Calculated properties

alpha-quartz GeO2 [P3121], F on O's site next to Hf on Ge's site, charge +1, atom: F with 1 Ge at 1.73 Å, part of the defect
functional: HSE06 ΔSCF on r2SCAN geometries
remark: such values missed their lab check, which had only other elements
F 1s binding energy minus that of fluorine substituting for oxygen in charge state +1: -2.18 eV

GaN, F_N-In_Ga complex, charge +2, atom: F with 3 Ga at 2.17 to 2.26 Å and 1 In at 2.27 Å, part of the defect
functional: PBEsol ΔSCF on r2SCAN geometries
remark: such values missed their lab check, which had only other elements
F 1s binding energy minus that of fluorine substituting for nitrogen in charge state +2: 0.13 eV

clean monoclinic ZrO2(-111) surface, F atom (bonded to Zr of the surface) of reacted SF4 (split into F3S (on O and Zr) and F (on Zr)), areal coverage of 0.75 per square nanometer
functional: HSE06 ΔSCF on r2SCAN+rVV10 geometries
remark: not checked against measurements; other products may be lower
core-level F 1s binding-energy shift relative to F bonded to S in gaseous SF4, a mean over 4 such atoms: -4.88 eV

hydroxyl-terminated α-Al2O3(0001) at a bridging OH coverage of 15.3 nm⁻², F atom (in HF, which has no bond to the surface; bonded to H; accepting an H bond from O, donating an H bond to O) of reacted atomic F (turned into HF (with H from the slab, with no bond to the surface)), areal coverage of 0.73 per square nanometer
functional: PBEsol ΔSCF on r2SCAN+rVV10 geometries
remark: not checked against measurements; other products may be lower
F 1s core-electron binding energy shift (ΔCEBE) relative to F bound to H in an isolated HF molecule: -4.96 eV